formula	space group	case	theory	remark	result	expt.
alpha-Tl	-	-	DFT-PBEsol	-	computed bandgap energy 0.00 eV	band gap = 0 eV (a metal, no gap)
NaCl-type BrNa	-	(110) slab, thickness t = 6.3 Å	DFT-PBE	doubtful: it includes the strain energy of another functional's geometry	surface energy per unit area 0.27 J/m²	BrNa (Fm-3m): surface energy = 0.178 J/m² ((001) face, extrapolated to 0 K, cleavage or contact angle)
W2Mo	I4/mmm	(001) surface, 18.9 Å film	DFT-r2SCAN	-	work function Φ 4.06 eV	-
MoS5SeW2	Cm	2D sheet, 2L	DFT (LDA)	doubtful	CBM depth below vacuum 4.56 eV	-
BaPtZnGa	R3m	neutral Ba vacancy, 32-atom cell, from the pure elements	PET-OMAD-S (machine-learned potential)	-	ΔEf 2.04 eV	-
BN	P-6m2	sheet, 3 layers	PBE0@PBE	-	CBM depth below vacuum 0.52 eV	BN (cubic, F-43m): electron affinity = -0.3 eV
Ge2SbGaTe5	P3m1	neutral Sb vacancy, 36-atom cell	DFT (LDA)	doubtful	electronic density of states near the Fermi level (within about 0.4 eV) 0.424 states/eV per atom	-
Ga2AlAs3	Imm2	(010) surface, 12.2 Å film	optB88-vdW	-	VBM depth below vacuum 5.21 eV	-